r2SCAN predicts that the TiC/HfO₂/SiO₂ heterostructure (t_HfO₂ = 2.75 nm, t_SiO₂ = 0.4 nm) whose cap, oxygen and contact planes respectively contain 1 Sc, 3 vacant site(s) and 4 vacant site(s) has a VGS(th) of 1.13 V, a log₁₀(J_gate) of -16.4 A/cm², a channel charge density of 5.23e-08 10¹²/cm² and an effective work function of 5.33 eV.